AsLuO8PY (I-4m2, No. 119), on the lattice of YLuVAsO8 by DD-RSH-CAM -> theoretical band gap 8.24 eV